DFT results

HSE06 hybrid DFT gives α-Zr2N2S a computed Eg^dir of 2.642 eV.